DFT results

HSE06 run on Cs2SnI3Br3 [R3m] finished: calculated E_g (direct) = 1.29 eV [experimental value: Cs2SnI3Br3 (cubic, Fm-3m): band gap = 1.43 eV]
r2SCAN run on perovskite YGaO3 [Pnma] finished: formation energy per atom = -3.00 eV/atom